First-principles data

Calculations on hexagonal Ti2CoAl3 in P63/mmc, #194 with DFT-r2SCAN yield a cell volume per atom of 14.7 Å^3/atom.

Calculations on trigonal Cr3NbHf2N6 in P3m1, #156 (pressurized to 2.5 GPa) with SevenNet-0 (machine-learned potential) yield a cell volume per atom of 10.1 Å^3/atom.

Calculations on ZrRu6Si5 in Cmmm with DFT-HSE06 yield a cell volume per atom of 13.0 Å^3/atom.

With GFN1-xTB (tight binding), we obtain for cubic Ti7Te in Fm-3m, #225 (pressurized to 3 GPa) a cell volume per atom of 17.8 Å^3/atom.

With DFT-PBEsol, we obtain for tetragonal GdNiBi2 in P4/nmm, #129 a cell volume per atom of 23.4 Å^3/atom.

Calculations on hexagonal barium rhodate (BaRhO3) in P63/mmc, #194 with LDA+SOC yield a cell volume per atom of 13.5 Å^3/atom.

Calculations on orthorhombic Fe3Al2 in Fdd2, #43 (ε_biax = -2.4% in the (010) plane) with PET-OMat-S (machine-learned potential) yield a cell volume per atom of 12.1 Å^3/atom.

With r2SCAN+rVV10, we obtain for orthorhombic AlB5N3Sb3 in Amm2, #38 a cell volume per atom of 15.1 Å^3/atom.

With DFT-PBEsol, we obtain for monoclinic MgV2P2O10 in C2/m, #12 a cell volume per atom of 11.7 Å^3/atom.

Calculations on rhombohedral Zn5S3Se2 in R3m, #160 (-2.25% [0001] uniaxial strain) with vdW-DF2 yield a cell volume per atom of 22.5 Å^3/atom.

Calculations on trigonal MoCoGaC in P-3m1, #164 with DFT-HSE06 yield a cell volume per atom of 11.5 Å^3/atom.

Calculations on Co4CuAl5 in R-3m (+1% biaxial strain in the (0001) plane) with DFT-PBEsol yield a cell volume per atom of 11.8 Å^3/atom.

With DFT-PBEsol, we obtain for cubic CrMn2Pd in Fm-3m, #225 (remark: doubtful) a cell volume per atom of 13.1 Å^3/atom.

With DFT-r2SCAN, we obtain for tetragonal LuCu4Al8 in I4/mmm, #139 a cell volume per atom of 14.8 Å^3/atom.

With DFT-r2SCAN, we obtain for Zr2N2Te in P-3m1 (+0.75% uniaxial strain along [11-20]) a cell volume per atom of 16.8 Å^3/atom.

Calculations on hcp krypton with rev-vdW-DF2 yield a cell volume per atom of 46.3 Å^3/atom.